Calculated properties

DFT (PBEsol) predicts that the As2 Ni4 Zr1(001) surface [P42/mnm] (slab thickness = 5.6 Å) has an electron work function of 4.5 eV.